[rev-vdW-DF2] (CH3)2NNH2 on W(110): shortest bond from adsorbate N to surface W = 2.27 Å, longest C-N bond length within the adsorbate = 1.49 Å, N-N bond length within the adsorbate = 1.49 Å